{"formula": "Li2PbGeSe4", "sg": "#8", "xc": "r2SCAN meta-GGA", "electron density of states mass [m_e]": 0.76, "effective density of conduction states at 300 K [per cm³]": 1.7e+19, "distance to the next conduction band [eV]": 0.70, "hole mass [m_e]": 0.73, "hole density of states mass [m_e]": 0.94, "effective density of valence states at 300 K [per cm³]": 2.3e+19}
{"formula": "CsKB8O12F2", "sg": "#150", "xc": "r2SCAN meta-GGA", "electron density of states mass [m_e]": 0.55, "effective density of conduction states at 300 K [per cm³]": 1e+19, "distance to the next conduction band [eV]": 1.08, "hole mass [m_e]": 11, "hole density of states mass [m_e]": 22, "effective density of valence states at 300 K [per cm³]": 2.5e+21}
{"formula": "Bi2Ge2Te5", "sg": "#160", "xc": "r2SCAN+rVV10", "electron density of states mass [m_e]": 1.4, "effective density of conduction states at 300 K [per cm³]": 4.2e+19, "distance to the next conduction band [eV]": 0.05, "hole mass [m_e]": 1.0, "hole density of states mass [m_e]": 2.2, "effective density of valence states at 300 K [per cm³]": 8.3e+19}
{"formula": "Rb4ClF3", "sg": "#65", "xc": "r2SCAN+rVV10", "electron density of states mass [m_e]": 0.47, "effective density of conduction states at 300 K [per cm³]": 8e+18, "distance to the next conduction band [eV]": 1.21, "hole mass [m_e]": 4.1, "hole density of states mass [m_e]": 7.3, "effective density of valence states at 300 K [per cm³]": 4.9e+20}
{"formula": "C15H12N4S", "sg": "#2", "xc": "r2SCAN+rVV10", "electron density of states mass [m_e]": 7.9, "effective density of conduction states at 300 K [per cm³]": 5.6e+20, "distance to the next conduction band [eV]": 0.02, "hole mass [m_e]": 14, "hole density of states mass [m_e]": 10, "effective density of valence states at 300 K [per cm³]": 8.1e+20}
{"formula": "LiLuCu2F8", "sg": "I422", "xc": "r2SCAN meta-GGA", "electron density of states mass [m_e]": 43, "effective density of conduction states at 300 K [per cm³]": 7.1e+21, "distance to the next conduction band of its spin [eV]": 0.00, "hole mass [m_e]": 26, "hole density of states mass [m_e]": 15, "effective density of valence states at 300 K [per cm³]": 1.5e+21}
{"formula": "elpasolite Cs2NaScF6", "sg": "Fm-3m", "xc": "r2SCAN meta-GGA", "electron density of states mass [m_e]": 26, "effective density of conduction states at 300 K [per cm³]": 3.3e+21, "distance to the next conduction band [eV]": 0.00, "hole mass [m_e]": 11, "hole density of states mass [m_e]": 37, "effective density of valence states at 300 K [per cm³]": 5.6e+21}
{"formula": "Rb2Ag2ZrSe2S2", "sg": "C2", "xc": "r2SCAN+rVV10", "electron density of states mass [m_e]": 0.41, "effective density of conduction states at 300 K [per cm³]": 6.6e+18, "distance to the next conduction band [eV]": 0.62, "hole mass [m_e]": 0.90, "hole density of states mass [m_e]": 2.5, "effective density of valence states at 300 K [per cm³]": 9.8e+19}
{"formula": "CuGa3P2Se2", "sg": "P-4m2", "xc": "r2SCAN meta-GGA", "electron density of states mass [m_e]": 0.14, "effective density of conduction states at 300 K [per cm³]": 1.3e+18, "distance to the next conduction band [eV]": 0.33, "hole mass [m_e]": 0.70, "hole density of states mass [m_e]": 1.7, "effective density of valence states at 300 K [per cm³]": 5.7e+19}
{"formula": "Er4(Te4O10)(SO4)4", "sg": "P-1", "xc": "r2SCAN meta-GGA", "electron density of states mass [m_e]": 3.3, "effective density of conduction states at 300 K [per cm³]": 1.5e+20, "distance to the next conduction band [eV]": 0.58, "hole mass [m_e]": 6.8, "hole density of states mass [m_e]": 6.5, "effective density of valence states at 300 K [per cm³]": 4.2e+20}
{"formula": "Ag2CdZnF8", "sg": "#2", "xc": "r2SCAN meta-GGA", "electron density of states mass [m_e]": 6.8, "effective density of conduction states at 300 K [per cm³]": 4.5e+20, "distance to the next conduction band of its spin [eV]": 0.08, "hole mass [m_e]": 5.0, "hole density of states mass [m_e]": 9.9, "effective density of valence states at 300 K [per cm³]": 7.8e+20}
{"formula": "Na2ErYTe4", "sg": "#10", "xc": "r2SCAN+rVV10", "electron density of states mass [m_e]": 1.1, "effective density of conduction states at 300 K [per cm³]": 2.9e+19, "distance to the next conduction band [eV]": 0.01, "hole mass [m_e]": 0.53, "hole density of states mass [m_e]": 1.0, "effective density of valence states at 300 K [per cm³]": 2.7e+19}
{"formula": "KLaSe2", "sg": "#194", "xc": "r2SCAN+rVV10", "electron density of states mass [m_e]": 1.6, "effective density of conduction states at 300 K [per cm³]": 4.9e+19, "distance to the next conduction band [eV]": 0.24, "hole mass [m_e]": 1.3, "hole density of states mass [m_e]": 4.9, "effective density of valence states at 300 K [per cm³]": 2.7e+20}
{"formula": "RbNbOBr2Cl2", "sg": "C2", "xc": "r2SCAN+rVV10", "electron density of states mass [m_e]": 3.4, "effective density of conduction states at 300 K [per cm³]": 1.6e+20, "distance to the next conduction band [eV]": 0.63, "hole mass [m_e]": 1.9, "hole density of states mass [m_e]": 3.7, "effective density of valence states at 300 K [per cm³]": 1.8e+20}
{"formula": "K3Mg2AsO6", "sg": "#12", "xc": "r2SCAN meta-GGA", "electron density of states mass [m_e]": 0.47, "effective density of conduction states at 300 K [per cm³]": 8e+18, "distance to the next conduction band [eV]": 2.34, "hole mass [m_e]": 3.5, "hole density of states mass [m_e]": 4.6, "effective density of valence states at 300 K [per cm³]": 2.4e+20}
{"formula": "Ba4Co3NbO12", "sg": "P1", "xc": "r2SCAN+U", "electron density of states mass [m_e]": 19, "effective density of conduction states at 300 K [per cm³]": 2.1e+21, "distance to the next conduction band of its spin [eV]": 0.15, "hole mass [m_e]": 5.1, "hole density of states mass [m_e]": 7.8, "effective density of valence states at 300 K [per cm³]": 5.5e+20}
{"formula": "KCe2N3", "sg": "P63/mmc", "xc": "r2SCAN meta-GGA", "electron density of states mass [m_e]": 28, "effective density of conduction states at 300 K [per cm³]": 3.7e+21, "distance to the next conduction band [eV]": 0.00, "hole mass [m_e]": 1.3, "hole density of states mass [m_e]": 5.2, "effective density of valence states at 300 K [per cm³]": 3e+20}
{"formula": "K2Li3F5", "sg": "#38", "xc": "r2SCAN meta-GGA", "electron density of states mass [m_e]": 0.74, "effective density of conduction states at 300 K [per cm³]": 1.6e+19, "distance to the next conduction band [eV]": 1.32, "hole mass [m_e]": 9.2, "hole density of states mass [m_e]": 15, "effective density of valence states at 300 K [per cm³]": 1.5e+21}
{"formula": "BaSrH3Br", "sg": "#156", "xc": "r2SCAN meta-GGA", "electron density of states mass [m_e]": 1.3, "effective density of conduction states at 300 K [per cm³]": 3.9e+19, "distance to the next conduction band [eV]": 0.75, "hole mass [m_e]": 0.45, "hole density of states mass [m_e]": 0.85, "effective density of valence states at 300 K [per cm³]": 2e+19}
{"formula": "irarsite (IrAsS)", "sg": "#198", "xc": "r2SCAN meta-GGA", "electron density of states mass [m_e]": 0.66, "effective density of conduction states at 300 K [per cm³]": 1.3e+19, "distance to the next conduction band [eV]": 0.41, "hole mass [m_e]": 0.63, "hole density of states mass [m_e]": 3.3, "effective density of valence states at 300 K [per cm³]": 1.5e+20}
{"formula": "C25H20Cl4O8S4Si", "sg": "#82", "xc": "r2SCAN+rVV10", "electron density of states mass [m_e]": 8.5, "effective density of conduction states at 300 K [per cm³]": 6.2e+20, "distance to the next conduction band [eV]": 0.51, "hole mass [m_e]": 14, "hole density of states mass [m_e]": 11, "effective density of valence states at 300 K [per cm³]": 9.1e+20}
{"formula": "K4OsO4", "sg": "#12", "xc": "r2SCAN meta-GGA", "electron density of states mass [m_e]": 9.3, "effective density of conduction states at 300 K [per cm³]": 7.1e+20, "distance to the next conduction band of its spin [eV]": 0.56, "hole mass [m_e]": 36, "hole density of states mass [m_e]": 17, "effective density of valence states at 300 K [per cm³]": 1.7e+21}
{"formula": "Ca3Mn2N4", "sg": "#52", "xc": "r2SCAN meta-GGA", "electron density of states mass [m_e]": 12, "effective density of conduction states at 300 K [per cm³]": 1e+21, "distance to the next conduction band of its spin [eV]": 0.00, "hole mass [m_e]": 1.6, "hole density of states mass [m_e]": 1.5, "effective density of valence states at 300 K [per cm³]": 4.7e+19}
{"formula": "SrAlSiH", "sg": "#156", "xc": "r2SCAN meta-GGA", "electron density of states mass [m_e]": 1.8, "effective density of conduction states at 300 K [per cm³]": 5.8e+19, "distance to the next conduction band [eV]": 1.40, "hole mass [m_e]": 0.69, "hole density of states mass [m_e]": 0.93, "effective density of valence states at 300 K [per cm³]": 2.3e+19}
{"formula": "nitratine (sodium nitrate)", "sg": "#167", "xc": "r2SCAN meta-GGA", "electron density of states mass [m_e]": 3.0, "effective density of conduction states at 300 K [per cm³]": 1.3e+20, "distance to the next conduction band [eV]": 0.28, "hole mass [m_e]": 8.6, "hole density of states mass [m_e]": 31, "effective density of valence states at 300 K [per cm³]": 4.4e+21}
{"formula": "HfZnPN", "sg": "#166", "xc": "r2SCAN meta-GGA", "electron density of states mass [m_e]": 2.1, "effective density of conduction states at 300 K [per cm³]": 7.7e+19, "distance to the next conduction band [eV]": 0.92, "hole mass [m_e]": 0.37, "hole density of states mass [m_e]": 0.84, "effective density of valence states at 300 K [per cm³]": 1.9e+19}
{"formula": "Rb3KAs2O5", "sg": "#8", "xc": "r2SCAN meta-GGA", "electron density of states mass [m_e]": 5.6, "effective density of conduction states at 300 K [per cm³]": 3.4e+20, "distance to the next conduction band [eV]": 0.33, "hole mass [m_e]": 8.3, "hole density of states mass [m_e]": 8.8, "effective density of valence states at 300 K [per cm³]": 6.6e+20}
{"formula": "K2N2Se", "sg": "#15", "xc": "r2SCAN+rVV10", "electron density of states mass [m_e]": 2.0, "effective density of conduction states at 300 K [per cm³]": 7.2e+19, "distance to the next conduction band [eV]": 0.00, "hole mass [m_e]": 2.9, "hole density of states mass [m_e]": 9.3, "effective density of valence states at 300 K [per cm³]": 7.1e+20}
{"formula": "Ag(XeF2)2(PF6)", "sg": "#140", "xc": "r2SCAN+rVV10", "electron density of states mass [m_e]": 2.0, "effective density of conduction states at 300 K [per cm³]": 7.2e+19, "distance to the next conduction band [eV]": 0.25, "hole mass [m_e]": 0.78, "hole density of states mass [m_e]": 3.7, "effective density of valence states at 300 K [per cm³]": 1.8e+20}
{"formula": "Rb3CeY3Se8", "sg": "#166", "xc": "r2SCAN+rVV10", "electron density of states mass [m_e]": 29, "effective density of conduction states at 300 K [per cm³]": 3.8e+21, "distance to the next conduction band [eV]": 0.18, "hole mass [m_e]": 1.1, "hole density of states mass [m_e]": 2.5, "effective density of valence states at 300 K [per cm³]": 9.7e+19}
{"formula": "YCuMgSe3", "sg": "#63", "xc": "r2SCAN meta-GGA", "electron density of states mass [m_e]": 1.4, "effective density of conduction states at 300 K [per cm³]": 4.4e+19, "distance to the next conduction band [eV]": 0.00, "hole mass [m_e]": 0.74, "hole density of states mass [m_e]": 1.0, "effective density of valence states at 300 K [per cm³]": 2.7e+19}
{"formula": "C12H28N2O4Pd", "sg": "P-1", "xc": "r2SCAN+rVV10", "electron density of states mass [m_e]": 15, "effective density of conduction states at 300 K [per cm³]": 1.5e+21, "distance to the next conduction band [eV]": 1.50, "hole mass [m_e]": 38, "hole density of states mass [m_e]": 18, "effective density of valence states at 300 K [per cm³]": 1.9e+21}